Computed values

GeSnO3 (space group Amm2)
functional: PBEsol0
calculated direct gap E$_{g}$,dir: 3.981 eV

CuPt-ordered Ga2PAs (space group R3m), +0.5% uniaxial strain along [11-20]
functional: PBE
volume per atom: 22.3 Å3/atom

hexagonal ordered Ge$_{1.5}$Si$_{1.5}$N$_{4}$ (space group P$\bar{6}$), (0001) in-plane biaxial strain of -1.5%
functional: HSE06@PBE
calculated energy gap: 4.91 eV

orthorhombic ordered Ta$_{1.5}$Nb$_{1.5}$Sn (space group Pmm2), +1% [100] uniaxial strain
functional: PBEsol
volume per atom: 18.3 Å3/atom

In2GaAlO6 (space group R3)
functional: SevenNet-0 (machine-learned potential)
bulk elastic modulus: 173 GPa

tetragonal Sr$_{2}$HfSnO$_{6}$ (space group P4/m)
functional: PBEsol
hole eff. mass (directional harmonic avg.): 1.105 mₑ
shear modulus (VRH average): 96.43 GPa
Young's modulus E in the Hill approximation: 241.1 GPa
elastic stiffness c11: 260.1 GPa
elastic stiffness c12: 98.32 GPa

monoclinic ordered Sn$_{0.2}$Si$_{0.3}$Ge$_{0.5}$ (space group C2), uniaxial [100] strain of -3%, laterally clamped
functional: PBE
calculated energy gap: 0.26 eV

hexagonal NbMo$_{3}$N$_{4}$ (space group P$\bar{6}$m2), (0001) in-plane biaxial strain of +1%
functional: r2SCAN
remark: doubtful: the average over energy may be far from the value at the Fermi level itself, and can even change the other way
electronic DOS in a window of about ±0.4 eV centered on the Fermi energy: 0.447 states/eV per atom

rhombohedral LiNbS$_{3}$ (space group R3c), -4.5% (0001) biaxial strain, out-of-plane dimension fixed
functional: PBE0@PBE
calculated direct gap E$_{g}$,dir: 2.223 eV

hexagonal Lu$_{4}$P$_{2}$O$_{3}$ (space group P$\bar{6}$m2)
functional: mBJ
calculated energy gap: 0.00 eV

CuBe2As2 (space group P-3m1)
functional: r2SCAN
remark: doubtful: it includes the strain energy of another functional's geometry
formation energy per atom: 0.03 eV per atom

rhombohedral TiSiC$_{2}$ (space group R3m), (0001) in-plane biaxial strain of +1%
functional: WC
hole eff. mass (directional harmonic avg.): 1.360 mₑ